Computed values

Task: estimate the EAM (force field) result for Mg5 Zr4 in I4/mmm, No. 139.
Answer: single-crystal elastic constant C44 53.10 GPa, Poisson's ratio (Hill) 0.345, polycrystalline P-wave velocity 5.362 km s⁻¹, v$_t$ (polycrystal) 2.607 km s⁻¹ and Debye temperature from elastic wave velocities 311.6 K

Task: estimate the r²SCAN result for Ag1 Cr4 Te8 Zn1 in F$\bar{4}$3m, No. 216.
Answer: single-crystal elastic constant C44 20.02 GPa, largest atomic spin magnetic moment 3.261 μ_B, Poisson's ratio (Hill) 0.347, polycrystalline P-wave velocity 3.626 km s⁻¹, v$_t$ (polycrystal) 1.754 km s⁻¹ and Debye temperature from elastic wave velocities 196.1 K

Task: estimate the MACE-MPA-0 (machine-learned potential) result for Fe2 Ni1 Pt1 Sn4 V4 in I$\bar{4}$, No. 82 (fixed Nb$_4$Fe$_2$NiPtSn$_4$ cell).
Answer: single-crystal elastic constant C44 22.87 GPa, Poisson's ratio (Hill) 0.357, polycrystalline P-wave velocity 4.084 km s⁻¹, v$_t$ (polycrystal) 1.928 km s⁻¹ and Debye temperature from elastic wave velocities 245.2 K

Task: estimate the MACE-MPA-0 (machine-learned potential) result for Nb3Ta2Mo4 in P-3m1.
Answer: single-crystal elastic constant C44 112.2 GPa, Poisson's ratio (Hill) 0.368, polycrystalline P-wave velocity 5.588 km s⁻¹, v$_t$ (polycrystal) 2.550 km s⁻¹ and Debye temperature from elastic wave velocities 332.8 K

Q: What does PET-OMat-S (machine-learned potential) give for Cu1 Pd5 Sn4 in P4/mmm, No. 123?
A: The single-crystal elastic constant C44 is 5.34 GPa, the Poisson's ratio (Hill) is 0.462, the polycrystalline P-wave velocity is 3.399 km s⁻¹, the v$_t$ (polycrystal) is 0.903 km s⁻¹ and the Debye temperature from elastic wave velocities is 117.3 K.

Q: What does SevenNet-l3i5 (machine-learned potential) give for Cr4 Se8 Zr1 in P$\bar{3}$m1, No. 164?
A: The single-crystal elastic constant C44 is 30.12 GPa, the Poisson's ratio (Hill) is 0.268, the polycrystalline P-wave velocity is 4.001 km s⁻¹, the v$_t$ (polycrystal) is 2.253 km s⁻¹ and the Debye temperature from elastic wave velocities is 269.4 K.

Q: What does PBEsol give for Ag3 Cd1 in Pm$\bar{3}$m, No. 221?
A: The single-crystal elastic constant C44 is 49.28 GPa, the Poisson's ratio (Hill) is 0.366, the polycrystalline P-wave velocity is 3.784 km s⁻¹, the v$_t$ (polycrystal) is 1.738 km s⁻¹ and the Debye temperature from elastic wave velocities is 225.2 K.

Q: What does r²SCAN give for Co2 Ni1 Pt2 in R3m, No. 160 (fixed Co$_2$NiAl$_2$ cell)?
A: The single-crystal elastic constant C44 is 58.12 GPa and the largest atomic spin magnetic moment is 2.152 μ_B.

Q: What does PET-MAD-S 1.6 (machine-learned potential) give for Al1 As2 In3 N2 in P3m1, No. 156 (remark: doubtful: the cell is unstable against strain in DFT)?
A: The single-crystal elastic constant C44 is 28.59 GPa, the Poisson's ratio (Hill) is 0.378 and the empirical Vickers hardness estimate is 3.381 GPa.

Q: What does MEAM (force field) give for Co2 Cr1 Ni9 in P4/mmm, No. 123?
A: The single-crystal elastic constant C44 is 123.0 GPa, the Poisson's ratio (Hill) is 0.302, the polycrystalline P-wave velocity is 5.950 km s⁻¹, the v$_t$ (polycrystal) is 3.171 km s⁻¹ and the Debye temperature from elastic wave velocities is 473.7 K.

Q: What does PET-OMat-S (machine-learned potential) give for MnAg9Au2 in P4/mmm?
A: The single-crystal elastic constant C44 is 39.60 GPa, the Poisson's ratio (Hill) is 0.374, the polycrystalline P-wave velocity is 3.383 km s⁻¹, the v$_t$ (polycrystal) is 1.519 km s⁻¹ and the Debye temperature from elastic wave velocities is 196.0 K.

Task: estimate the PET-OMat-S (machine-learned potential) result for Ge1 Lu2 Te1 in I$\bar{4}$2d, No. 122.
Answer: single-crystal elastic constant C44 3.32 GPa and Poisson's ratio (Hill) 0.457

Task: estimate the SevenNet-0 (machine-learned potential) result for Cu1 Nb4 Ru1 W2 in R$\bar{3}$m, No. 166.
Answer: single-crystal elastic constant C44 18.40 GPa, Poisson's ratio (Hill) 0.448, polycrystalline P-wave velocity 4.503 km s⁻¹, v$_t$ (polycrystal) 1.386 km s⁻¹ and Debye temperature from elastic wave velocities 184.7 K

Task: estimate the PET-MAD-S 1.6 (machine-learned potential) result for B1 Mg3 N3 in P4/mmm, No. 123.
Answer: single-crystal elastic constant C44 22.67 GPa, Poisson's ratio (Hill) 0.301, polycrystalline P-wave velocity 8.268 km s⁻¹, v$_t$ (polycrystal) 4.413 km s⁻¹ and Debye temperature from elastic wave velocities 666.2 K

Task: estimate the PET-OMat-S (machine-learned potential) result for ErCuGe in P63/mmc.
Answer: single-crystal elastic constant C44 63.11 GPa, Poisson's ratio (Hill) 0.233, polycrystalline P-wave velocity 4.374 km s⁻¹, v$_t$ (polycrystal) 2.580 km s⁻¹ and Debye temperature from elastic wave velocities 320.6 K

Task: estimate the PET-OMat-S (machine-learned potential) result for WPdNi6 in P4/mmm.
Answer: single-crystal elastic constant C44 114.3 GPa, Poisson's ratio (Hill) 0.317, polycrystalline P-wave velocity 5.325 km s⁻¹, v$_t$ (polycrystal) 2.757 km s⁻¹ and Debye temperature from elastic wave velocities 402.0 K

Task: estimate the PET-OMat-S (machine-learned potential) result for Mg4Pt2Ag in R-3m.
Answer: single-crystal elastic constant C44 32.60 GPa, Poisson's ratio (Hill) 0.322, polycrystalline P-wave velocity 4.015 km s⁻¹, v$_t$ (polycrystal) 2.058 km s⁻¹ and Debye temperature from elastic wave velocities 259.4 K

Q: What does PET-OMat-S (machine-learned potential) give for Co1 O6 Pb1 Ru1 in P312, No. 149?
A: The single-crystal elastic constant C44 is 42.50 GPa, the Poisson's ratio (Hill) is 0.241, the polycrystalline P-wave velocity is 4.479 km s⁻¹, the v$_t$ (polycrystal) is 2.616 km s⁻¹ and the Debye temperature from elastic wave velocities is 371.9 K.

Q: What does PET-MAD-S 1.6 (machine-learned potential) give for Na2CaBe2F8 in R-3m?
A: The single-crystal elastic constant C44 is 13.33 GPa, the Poisson's ratio (Hill) is 0.341, the polycrystalline P-wave velocity is 5.494 km s⁻¹, the v$_t$ (polycrystal) is 2.700 km s⁻¹ and the Debye temperature from elastic wave velocities is 407.4 K.

Q: What does MACE-MPA-0 (machine-learned potential) give for Lu4 Sb1 Se3 in I4/mmm, No. 139?
A: The single-crystal elastic constant C44 is 18.33 GPa, the Poisson's ratio (Hill) is 0.301, the polycrystalline P-wave velocity is 3.701 km s⁻¹, the v$_t$ (polycrystal) is 1.973 km s⁻¹ and the Debye temperature from elastic wave velocities is 227.8 K.

Q: What does PET-OMAD-S (machine-learned potential) give for Sn2Zn2SeTe3 in I4/mmm?
A: The single-crystal elastic constant C44 is 16.90 GPa, the Poisson's ratio (Hill) is 0.308, the polycrystalline P-wave velocity is 3.583 km s⁻¹, the v$_t$ (polycrystal) is 1.887 km s⁻¹ and the Debye temperature from elastic wave velocities is 212.8 K.

Task: estimate the MACE-MPA-0 (machine-learned potential) result for In1 V1 W1 in P3m1, No. 156.
Answer: single-crystal elastic constant C44 50.76 GPa, Poisson's ratio (Hill) 0.368, polycrystalline P-wave velocity 4.658 km s⁻¹, v$_t$ (polycrystal) 2.129 km s⁻¹ and Debye temperature from elastic wave velocities 280.2 K

Task: estimate the PET-MAD-S 1.6 (machine-learned potential) result for Pb3 Se2 Sn1 Te2 in R3m, No. 160.
Answer: single-crystal elastic constant C44 35.32 GPa, Poisson's ratio (Hill) 0.285, polycrystalline P-wave velocity 3.075 km s⁻¹, v$_t$ (polycrystal) 1.687 km s⁻¹ and Debye temperature from elastic wave velocities 176.8 K

Task: estimate the SevenNet-0 (machine-learned potential) result for C3 N2 Nb1 Ti4 in R$\bar{3}$m, No. 166.
Answer: single-crystal elastic constant C44 164.4 GPa, Poisson's ratio (Hill) 0.284, polycrystalline P-wave velocity 9.035 km s⁻¹, v$_t$ (polycrystal) 4.962 km s⁻¹ and Debye temperature from elastic wave velocities 758.3 K